Computed values

| crystal | space group | theory | remark | K$_{0}$ [GPa] |
|---|---|---|---|---|
| LaIr3Ni2 | P6/mmm | r²SCAN | - | 214 |
| monoclinic MnGe$_{3}$SSe$_{3}$ | Cm | PET-OMat-S (machine-learned potential) | not the ground state | 36 |